First-principles data

We ran DFT (r2SCAN) on the silicon–silicon complex (Si<sub>Hf</sub>–Si<sub>Hf</sub>) in monoclinic HfO<sub>2</sub> (charge -2, C1 symmetry, local vibrational mode: the highest of 2, mainly a stretch of O-Si) (remark: its lab check passed, but had no case like this) and found that its harmonic wavenumber is 910 cm-1, its harmonic wavenumber (³⁰Si in place of ²⁸Si at both of the defect's Si) is 905 cm-1 and its harmonic wavenumber (¹⁸O in place of ¹⁶O at an O 1.66 Å from the defect's Si) is 876 cm-1.

We ran DFT (r2SCAN) on an In atom (with a share of the trapped electrons; neighbours O at 2.11, 2.13 and 2.21 Å; nearest metal Zn at 2.53 Å; 1.99 Å from the defect) at an O vacancy (charge 0; the missing O was bonded to 1 In and 2 Zn; nearest metals In at 2.0 Å, Zn at 2.2 Å, Zn at 2.6 Å, Ga at 3.1 Å and Ga at 3.3 Å) in amorphous InGaZnO4 of low density (4.75 g/cm³) (remark: a learned potential made the glass; includes a lasting rearrangement of the glass) and found that its gain of s electrons in the atom's sphere (relative to the same atom without the defect) is 0.14.

When a surface O atom (bonded to Ir, and to C of the adsorbate; 0.8 Å above the adsorbate-free surface's top heavy atom) beside reacted EtCOOH (split into C3H5O (on Ir and O) and OH (on Ir)) on Ir(111) slab with a p(2×2) array of O adatoms in threefold fcc positions (¼ monolayer) (adsorbed at a surface density of 0.98 × 10¹⁴ per cm²) is calculated with RPBE ΔSCF on r2SCAN+rVV10 geometries (remark: its lab check passed, but had no case like this; other products may be lower), the core-level O 1s binding energy (from the Fermi level, calibrated to one measured line) is 531.08 eV.

When Ta at the Σ5 (210)[001] symmetric tilt grain boundary of Rh (fcc) (dopant on Rh site, 3.1 dopant atoms/nm²) is calculated with r2SCAN + Landauer transport (remark: this method missed its lab check on pure metals' clean boundaries; may not be converged), the specific resistance added to the clean boundary's is 0.169 fΩ m², the specific resistance is 0.478 fΩ m², the mean electron reflection probability is 53.0 % and the Landauer conductance per area is 1.108 ×10¹⁵ S/m².

When the reaction [C11H19O2]* + Ru(tmm)(CO)3 → [C11H19O2]Ru(tmm)(CO)2* + CO (Ru(tmm)(CO)3 = tricarbonyl(trimethylenemethane)ruthenium) at a full inhibitor layer of 2,2,6,6-tetramethyl-3,5-heptanedione (enol) (bound by Hthd + NH2* → C11H19O2* + NH3; 1.7 per nm²), less one molecule per cell, on a-Si<sub>3</sub>N<sub>4</sub> with 4.3 NH<sub>2</sub>/nm² and 4.3 NH/nm² (slab cell with a surface area of 1.16 nm²) is calculated with HSE06-D3(BJ)//r2SCAN+rVV10 (remark: not checked against measurements; its edge-sharing tetrahedra may be unusually reactive; one patch of a glass that a learned potential made; the reference layer relaxed to a lower form; the slab has a lower form), the reaction energy (from the separated reactants to the adsorbed products) is 1.19 eV and the reaction energy (from the separated reactants to the separated products) is 1.21 eV.

We ran r2SCAN+rVV10 on one Al atom on free-standing pristine graphene, at 6% biaxial tension (at the relaxed adatom position) (remark: the spin state depends on the k-mesh) and found that its Hirshfeld moment of Al is 0.00 μB and its net spin moment is 0 μB.

We ran harmonic transition-state theory on rev-vdW-DF2 on the surface reaction CHCHC_ads → CHC_ads + CH_ads on NiSi<sub>2</sub>(111), Si termination (remark: this method missed its lab check on barriers; a much lower path may exist) and found that its log10 of the forward rate constant in s⁻¹ (200 °C) is -14.0, its log10 of the forward rate constant in s⁻¹ (300 °C) is -9.3, its log10 of the forward rate constant in s⁻¹ (400 °C) is -5.9 and its log10 of the backward rate constant in s⁻¹ (300 °C, per site at unit coverages) is 3.3.

When the gas-phase reaction TiCp2Me2 + H2 → TiCpHMe2 + CpH is calculated with transition-state theory on r2SCAN-D4//PBE0-D3(BJ) (remark: not checked against measurements), the log10 of the rate per molecule in s⁻¹ under 100 Pa of the co-reactant (200 °C) is -16.9, the log10 of the rate per molecule in s⁻¹ under 100 Pa of the co-reactant (300 °C) is -13.1 and the log10 of the rate per molecule in s⁻¹ under 100 Pa of the co-reactant (400 °C) is -10.4.

We ran r2SCAN-D4//ωB97X-D3(BJ) on the gas-phase dissociative electron attachment e⁻ + AsH2(NHMe) → AsH(NHMe) + H⁻ (remark: not checked against measurements) and found that its thermochemical threshold energy at 0 K is 2.11 eV.

When the reaction Ru(EtCp)2(g) + 5/2 (CH3)3CNH2(g) → Ru(s) + 43/4 C2H4(g) + 5/2 HCN(g) is calculated with CCSD(T) with measured sublimation enthalpies, the reaction enthalpy at 298 K is 11.31 eV.

We ran DFT (PBEsol) on Zr-substituted perovskite SrTiO<sub>3</sub> (1 Zr on Ti sites per 4 formula units) (biaxially strained (001) film, ε = +1%, space group P1, pseudo-cubic frame with a ≤ b) (remark: not checked against measurements; for one orientation of the dopants; omits the quantum motion that keeps real SrTiO3 non-polar; includes local shifts around the defects) and found that its mean polar displacement of Ti along a is 0.096 Å, its mean polar displacement of Ti along b is 0.095 Å and its mean polar displacement of Ti along c is 0.076 Å.

When tetragonal MoSi<sub>2</sub> (space group I4/mmm) (C11b crystal, one-dimensional strain along the normal to (110), laterally clamped) is calculated with DFT (r2SCAN) (remark: past the first instability in r2SCAN), the lowest phonon frequency (over a small supercell's wavevectors without the translations, negative if imaginary, at 12% tensile strain) is -2.36 THz and the lowest phonon frequency (over a small supercell's wavevectors without the translations, negative if imaginary, at 18% tensile strain) is -5.40 THz.